DFT results

Formula	Space group	Case	Theory	E_vac − E_CBM [eV]	experiment
orthorhombic nickel molybdate	Cmcm	(110)-oriented surface, 4.7 Å thick	DFT (PBEsol)	6.25	-
monoclinic barium titanate	C2/c	(001)-oriented surface, 5.9 Å thick	DFT (PBEsol)	1.77	BaTiO3 (P4mm): electron affinity 3.82 eV